Computed values

## [Sr(C2O4)(OH)(H2O)5]- in aqueous media, dodecahedral, singlet, ligand bound by 2 carboxyl O; ligand, in any protonation state: oxalate
ωB97M-V/SMD//B3LYP-D4 with 12 explicit outer waters results
Σq_IAO(outer H2O): -0.27 e

## amorphous In-Ga-O with In:Ga = 1:2, O atom (bonded to 1 In and 2 Ga; 2.91 Å from the defect) at an O vacancy (charge +2; the missing O was bonded to 3 Ga; nearest metals Ga at 1.9 Å, Ga at 2.2 Å, Ga at 2.6 Å, In at 2.8 Å and Ga at 3.1 Å)
LAK on r2SCAN geometries results
remark: such values missed their lab check; a learned potential made the glass; includes a lasting rearrangement of the glass; the sign means little, as η is near 1
oxygen-17 quadrupolar coupling C_Q: -3.81 MHz

## bare monoclinic ZrO2(-111), reaction InMe3 → InMe2* + Me* (dissociative adsorption), computational cell spanning 1.33 nm^2
r2SCAN+rVV10 results
remark: the saddle may be that of another motion
TS bond length of the new In-O bond: 2.07 Å
TS bond length of the new C-Zr bond: 2.31 Å
saddle-point distance R(In···C) of the bond broken in the reaction: 3.02 Å

## amorphous In-Zn-O with In:Zn = 5:1, O atom (bonded to 3 In; 3.09 Å from the defect) at interstitial H (charge -1; as a hydroxyl; nearest metals In at 2.5 Å, In at 2.5 Å, In at 2.6 Å, In at 2.9 Å and In at 2.9 Å)
r2SCAN meta-GGA results
remark: such values missed their lab check; a learned potential made the glass; the structure isn't a minimum in HSE06; it may ionize in a larger cell; metals trap two of the electrons, and in HSE06 such forms are almost never as stable as charge +1; includes a lasting rearrangement of the glass
oxygen-17 quadrupolar coupling C_Q: 5.41 MHz
η_Q: 0.48

## anatase TiO2 [I4_1/amd, no. 141], cobalt atom occupying a titanium lattice site (Co_Ti), spin state with total moment 3 μB for defect charge +2 and 2 μB for defect charge +1, metastable form of the defect at charge +1
HISS results
remark: the same atoms are lower as another defect; the spin is unsure
ΔQ (+2/+1): 1.46 amu^½ Å
largest atomic displacement between the +2 and +1 charge states: 0.09 Å

## boron-doped R3m InGaZnO4 with a dopant concentration of 3.1×10²¹ cm⁻³ (25% of the zinc sites), layered Ga/Zn ordering, periodically repeated neutral impurities of C_s symmetry, r2SCAN lattice of the pure host crystal, spin-orbit coupling not included
TASK on r2SCAN geometries results
remark: not checked against measurements; the host is distorted throughout the cell; another form is close in energy, and other methods may prefer it
rms electron–defect scattering matrix element of the dopant multiplied by supercell volume Ω, for q = 1.12 Å⁻¹ at 2.69 eV from the conduction band edge: 55 eV Å³

## (2×1)-reconstructed Si(100) surface with one Si–OH and one Si–H per dimer, all Si–OH on the same side of the row, surface O atom (bonded to H and Si, and to Si of the adsorbate; donating an H bond to O; 0.1 Å below the adsorbate-free surface's top heavy atom) beside intact adsorbed SiH2, coverage = 0.85/nm2
r2SCAN on r2SCAN+rVV10 geometries results
remark: the surface is metastable, as it has a lower form; at best metastable, as a reacted form is lower
atoms-in-molecules (AIM) charge on O in the ground state: -1.59 e
final-state partial charge on O from Bader analysis, including the charge of the core hole: -0.98 e

## rutile SnO2 [P4_2/mnm, no. 136], defect pair of a vacant tin site and an antimony atom occupying a tin lattice site (Va_Sn–Sb_Sn), most stable geometry for each charge state
HSE06 hybrid DFT results
remark: not checked against measurements
relaxation volume of the defect with charge -2, electron chemical potential at the VBM: 5.1 Å^3
relaxation volume ΔV_rel of the -2 charge state, Fermi energy at the conduction band edge: -12.6 Å^3

## B1 MgO with 1 of its Mg atoms replaced by Ge and 1 Mg site left vacant, in 16 formula units, lowest-energy arrangement identified, zero stress, space group I4/mmm
r2SCAN+rVV10 results
remark: not checked against measurements
avg. bond distance for Mg: 2.087 Å
shortest Mg bond length: 1.964 Å
effective coordination number (ECoN) of Mg: 5.9
maximum displacement of magnesium atoms from their ideal sites: 0.09 Å
avg. bond distance for Ge: 1.919 Å
shortest Ge bond length: 1.859 Å

## zinc-blende GaP, chromium atom occupying a gallium lattice site (Cr_Ga), charge 0, spin 3/2, about C3v symmetry, nucleus: P with 3 Ga at 2.35 Å and 1 Cr at 2.38 Å, 2.38 Å from the atom with the most spin
DD-PBE0 on HSE06 geometries results
∫(ρ↑ − ρ↓) dV over the atom's Voronoi cell: 0.013 electrons

## splitting of chemisorbed Ni(CH2CHCH2)2 into adsorbed Ni(CH2CHCH2)(CH2CHCH) and a hydrogen adatom on Al-terminated Ni2Al3(10-11)
harmonic transition-state theory on optB88-vdW//rev-vdW-DF2 results
remark: the same calculation in rev-vdW-DF2 missed its lab check on barriers
decadic logarithm of the forward rate coefficient in s⁻¹ at 200 °C: 5.7
decadic logarithm of the forward rate coefficient in s⁻¹ at 300 °C: 6.9
decadic logarithm of the forward rate coefficient in s⁻¹ at 400 °C: 7.8
log₁₀(k_−1/s⁻¹), reverse step, per site with θ = 1 for each reacting adsorbate, T = 300 °C: 1.0
log10 of the reaction probability per gas-surface collision at 300 °C: 0.0

## clean Pd(111) surface, surface Pd atom (bonded to 9 Pd, and to N of the adsorbate; 0.1 Å above the adsorbate-free surface's top heavy atom; one of 4 alike) beside the adsorbed product of the step N2H4 → NH2* + NH2* (N2H4 dissociates at its N-N bond), coverage = 0.95/nm2
r2SCAN ΔSCF on r2SCAN+rVV10 geometries results
remark: the product may have lower forms
E_B(Pd 3d5/2) (E_F = 0, calibrated to one experimental line): 335.56 eV
Pd 3d5/2 binding energy shift relative to the substrate peak: 0.48 eV
Pd 3d5/2 XPS shift due to initial-state effects, measured from the substrate's own peak: 0.36 eV
Pd 3d5/2 core-level shift from the substrate line (final-state part only): 0.12 eV

## NH2/NH-terminated a-Si3N4 (4.3 NH2 nm⁻², 4.3 NH nm⁻²), etch step (*N)2(*NH)Si(OH) + H2O(g) → (*N)2Si(OH)2···*NH2 (H2O adding across the Si-N back bond (to *NH), with a neighbouring group of the surface as the proton's relay), Si with O at 1.64 Å and N at 1.71, 1.79 and 1.86 Å in the initial state, 1.16 nm² per cell
rev-vdW-DF2//r2SCAN+rVV10 results
remark: not checked against measurements; one patch of a glass that a learned potential made; one site of one small amorphous model; the surface is metastable, as it has a lower form
binding energy of the reactant to the surface (negative if bound): -0.71 eV

## unfunctionalized AlN(10-10), ordered monolayer of the alcohol C4H10O (R-OH → RO* + H*, R = butyl, H* on a surface anion), molecular coverage 3.24 nm⁻², 1 per periodic cell
BEEF-vdW on rev-vdW-DF2 geometries results
remark: this kind of calculation missed its lab check; such changes were mostly too negative
work function change upon coating (vacuum level shift, no band bending): -0.23 eV

## O vacancy with added 2 H near the interface of La-doped HfO2/SiO2 on Si(001), 0.2 Å into amorphous HfO2 from interface 2, the first SiO2/HfO2 interface
r2SCAN meta-GGA results
remark: one site in one model; includes a wider rearrangement of the stack; a lower structure may be missing; not checked against measurements
binding energy (positive if bound) relative to 2 separate atoms of interstitial H 4.2 Å into the amorphous HfO2 (Fermi level at mid-gap of Si): 0.45 eV
binding energy (positive if bound) relative to 2 separate atoms of interstitial H 4.2 Å into the amorphous HfO2 (Fermi level at the CBM of Si): 1.02 eV

## aqueous SiH(OH)2-H + OH⁻ reaction (Si-H bond broken), 3 added explicit waters, c(etchant) = 1 mol/L, along the associative path
DLPNO-CCSD(T)/CBS//B3LYP-D4 plus ωB97M-V/SMD solvation results
remark: this method missed its lab check; the change with temperature is unreliable
log10 k (Eyring, per bond, k in s⁻¹, 80 °C, 1 M etchant): 4.8

## aqueous cleavage of the Si-O bond of SiF3-OAl(OH)3⁻ (a cluster model of a silicate of Al) by water, +3 explicit H2O, pure H2O, associative, not the lowest path found
PBE0-D3(BJ)/SMD//B3LYP-D4 results
remark: this method missed its lab check; the metal has fewer neighbors than in many solids, so may react far more easily than its film; the metal may hold too few waters; forms with a further bridge, which can be much lower, were left out
largest free energy barrier at 25 °C measured from the reactants or any preceding minimum: 50.3 kJ/mol

## am-In2O3, O atom (neighbours In at 2.07 Å (which has 4 O), In at 2.14 Å (5 O), In at 2.19 Å (6 O), In at 2.25 Å (5 O); 2.76 Å from the defect) at interstitial H (charge -1; as H on metal; nearest metals In at 1.9 Å, In at 2.8 Å, In at 2.8 Å, In at 3.1 Å and In at 3.5 Å)
r2SCAN meta-GGA results
remark: not checked against measurements; a learned potential made the glass; usually not the lowest form at this charge; without the cell's charged background, about 0.2 eV higher per unit of positive charge; with the core hole its sign may differ
initial-state O 1s core-level shift (CLS) from the mean O binding energy in the defect-free film: 0.35 eV
ΔE_B(O 1s, initial state) with respect to the same site in the defect-free cell: -0.23 eV

## a-InGaZnO (In:Ga:Zn = 5:1:6), O atom (bonded to 2 In and 2 Zn at 1.94 to 2.25 Å), melt-quench model no. 7, without defects
HSE06 on r2SCAN geometries results
remark: such values missed their lab check; a learned potential made the glass
oxygen-17 quadrupolar coupling C_Q: -3.49 MHz

## lattice diffusion of Mg in fcc Cu
DFT (PBEsol) results
remark: the same calculation in r2SCAN missed its lab check
migration barrier of the Mg_Cu–V_Cu complex: 0.79 eV

## B4 ZnO, ruthenium atom occupying a zinc lattice site (Ru_Zn), charge 0, spin 2, about Cs symmetry, nucleus: Zn with 4 O at 1.96 to 1.97 Å, 3.15 Å from the atom with the most spin, mean of 2 alike
HSE06 hybrid DFT results
⁶⁷Zn quadrupolar coupling constant C_Q: -4.37 MHz
quadrupolar asymmetry parameter η_Q: 0.65
∫(ρ↑ − ρ↓) dV over the atom's Voronoi cell: 0.011 electrons
PAW-sphere s spin population of the atom: -0.001 electrons
d-orbital spin population in the atom's PAW sphere: 0.005 electrons

## hydroxylated monoclinic HfO2(001), with 7.6 bridging OH per nm², reaction O-H* + O-SiH3* → (O)2SiH2* + H2 (later ligand exchange; following O-H* + SiH3(NiPr2) → O-SiH3* + HNiPr2; the grafted Si is bonded to one O of the surface), 1.06 nm² cell
rev-vdW-DF2//r2SCAN+rVV10 results
remark: r2SCAN+rVV10 missed its lab check on barriers; may be largely strain
E_a: 0.81 eV
back-reaction barrier from the surface-bound products: 0.69 eV

## amorphous In-Zn-O with In:Zn = 1:2, O atom (neighbours Zn at 1.97 Å (which has 4 O), In at 2.08 Å (4 O), In at 2.16 Å (5 O), In at 2.55 Å (6 O); 3.02 Å from the defect) at interstitial H (charge -1; as H on metal; nearest metals Zn at 1.7 Å, In at 2.0 Å, Zn at 2.7 Å, In at 2.8 Å and Zn at 2.9 Å)
LAK ΔSCF on r2SCAN geometries results
remark: not checked against measurements; a learned potential made the glass; usually not the lowest form at this charge; includes a lasting rearrangement of the glass; without the cell's charged background, about 0.2 eV higher per unit of positive charge
ΔE_B(O 1s) with respect to the pristine-film O average: 0.48 eV

## intermediate in the aqueous cleavage of the Si-O bond of Si(CH3)2(OH)-OSiH3 (a cluster model of a low-k organosilicate) by HO2⁻ (keeping its O-O bond), 3 further explicit waters, etchant at 1 mol/L, associative path; at this point: adduct
B3LYP-D4/C-PCM results
silicon–oxygen separation along the bond to the leaving group: 1.821 Å

## tetragonal SrTiO3, vacant titanium site (Va_Ti), spin state with total moment 0 μB for defect charge -2 and 1 μB for defect charge -3, metastable form of the defect at charge -2
HSE06 hybrid DFT results
remark: one charge is never the lowest (negative U); depends on the cell's size; may include a distortion of the host itself
ΔQ (-2/-3): 5.18 amu^½ Å
largest atomic displacement between the -2 and -3 charge states: 0.92 Å

## bare GaAs(110), etch step PF3(g) → F (on 1 Ga) + PF2 (on 1 As) (PF3 breaking its P-F bond), 1.35 nm² cell
HSE06-D3(BJ)//r2SCAN+rVV10 results
remark: its k-points omit Γ, so the gap may be too wide
computed electronic band gap of the thin slab prior to the step, with surface states included: 2.03 eV
vacuum-referenced highest occupied eigenvalue of the slab prior to the step: -5.70 eV
lowest unoccupied level of the slab relative to the vacuum level before reaction: -3.67 eV
computed electronic gap of the thin slab model at the TS geometry, counting surface states: 2.01 eV
computed thin-slab energy gap with the products still on the surface, taking surface states into account: 2.03 eV

## homogeneous gas-phase protolytic reaction between SiH3N(CH3)2 and CH3CH2OH producing SiH3OCH2CH3 and HN(CH3)2
CCSD(T)//ωB97X-D3(BJ) results
heat of reaction ΔH at 298 K: -42.2 kJ/mol

## ZrC [Fm-3m, no. 225], molybdenum atom occupying a zirconium lattice site (Mo_Zr), rich limits from the elemental reference phases or the onset of spontaneous vacancy formation, neglecting secondary compound phases
optB86b-vdW on r2SCAN geometries results
remark: not checked against measurements
solution energy of Mo under Zr-rich conditions, relative to bulk Mo: 1.16 eV
solution energy of Mo under C-rich conditions, relative to bulk Mo: -0.02 eV

## amorphous Al2O3 on amorphous InGaZnO4, O vacancy with added H (charge +3; 3.4 Å into the amorphous Al2O3 from the interface; nearest its centre are H at 0.0 Å, O at 1.0 Å and O at 1.5 Å) in a stack
PBEsol on HSE06 geometries results
remark: atoms' shifts narrowly missed their lab check; one small model of the interface; includes a wider rearrangement of the stack; atoms move off their sites; the passivant doesn't stay bonded at the defect
initial-state O 1s BE with the defect minus that without it, for one atom 3.2 Å from the defect center: 0.53 eV
initial-state Al 2p BE with the defect minus that without it, for one atom 3.2 Å from the defect center: 0.82 eV
initial-state O 1s BE with the defect minus that without it, for one atom 3.3 Å from the defect center: -0.18 eV
initial-state O 1s BE with the defect minus that without it, for one atom 3.4 Å from the defect center: 0.86 eV

## diamond-cubic Ge, carbon–vacancy pair (Va_Ge–C_Ge), experimental lattice parameters, q = -3, S = 1/2, approximately Cs symmetry
PBEsol on HSE06 geometries results
total net spin on carbon atoms: 0.34 electrons
total net spin on germanium atoms: 0.66 electrons

## Ir(111), with a quarter layer of O in fcc hollows (2×2), surface O atom (bonded to Ir, and to W of the adsorbate; 0.8 Å above the adsorbate-free surface's top heavy atom) beside reacted WOCl4 (split into Cl3OW (on Ir and O) and Cl (on Ir)), coverage 0.98 per nm²
RPBE ΔSCF on r2SCAN+rVV10 geometries results
remark: its lab check passed, but had no case like this; other products may be lower
E_B(O 1s) (E_F = 0, calibrated to one experimental line): 530.35 eV

## α-cristobalite SiO2(101) with 4.9 single silanols per nm², band of the O-H stretch of OH bonded to Si (one mode per cell) at the reacting site after the step O-HfCl3* + MeNH2 → O-HfCl2(NHMe)* + HCl (earlier: HfCl4 binds at O-H and loses Cl as HCl), 1.6 nm² cell
DFT (PBEsol) results
remark: such values missed their lab check in r2SCAN+rVV10; another conformer than in r2SCAN+rVV10; the product may have lower forms
ν̃_harm: 3633 cm-1